Compound	System	Theory	Remark	E_inc (negative = favorable) [eV]
clean GaSb (110)	reaction In (adatom) + Ga (top layer) → In (top layer) + Ga (adatom) (incorporation of an adatom), 1.58 nm² simulation cell	rev-vdW-DF2//r2SCAN+rVV10	not checked against measurements; includes a rearrangement of the surface	0.28
clean GaAs (110)	reaction N (adatom) + As (top layer) → N (top layer) + As (adatom) (incorporation of an adatom), 1.35 nm² simulation cell	HSE06-D3(BJ)//r2SCAN+rVV10	not checked against measurements; includes a rearrangement of the surface	-0.74